First-principles data

Crystal; Functional; Remark; Index of refraction (n) for 633 nm light
amorphous La₂O₃/Al₂O₃-doped SiO₂ (11.4 mol% La₂O₃ and 8.4 mol% Al₂O₃); r2SCAN with HSE06's shift; a learned potential made the glass; 1.603
a-Si₀.₂₄B₀.₁C₀.₅₂N₀.₁₄ (2.998 g/cm3); r2SCAN with HSE06's shift; "a learned potential made the glass; this method failed a lab check: refractive index"; 2.969
amorphous In70Si21Zn9 oxide; r2SCAN with HSE06's shift; a learned potential made the glass; 1.961
a-C₂₇H₄₆O₁₀Si₁₇ (2.289 g/cm3); r2SCAN with HSE06's shift; "a learned potential made the glass; this method failed a lab check: refractive index"; 1.989
amorphous In67Al33 oxide; r2SCAN with HSE06's shift; a learned potential made the glass; 1.973
amorphous Si62La38 oxynitride with 20% N; r2SCAN with HSE06's shift; a learned potential made the glass; 1.855
a-H₀.₄₈B₀.₂₂N₀.₂₂C₀.₀₈ (2.335 g/cm3); r2SCAN with HSE06's shift; "a learned potential made the glass; this method failed a lab check: refractive index"; 2.072
a-H₀.₃₅C₀.₂₇B₀.₂N₀.₁₈ (2.820 g/cm3); r2SCAN with HSE06's shift; "a learned potential made the glass; this method failed a lab check: refractive index"; 2.379